## Hf$_6$NiAlSb (space group I4cm)
r²SCAN results
magnetic moment per atom: 0.00 μ_B/atom